Calculated properties

When a bilayer of α-In2Se3-type Al2Se3 (fourfold side down) midway between AbBcA BaAcB and AbBcA CbBaC stacking (sites lettered from the bottom, anions in capitals) is calculated with HSE06-D3(BJ) on r²SCAN+rVV10 geometries (remark: not checked against measurements; sensitive to the layer spacing, which this method didn't relax), the energy relative to AbBcA BaAcB stacking is 24.19 meV per unit cell.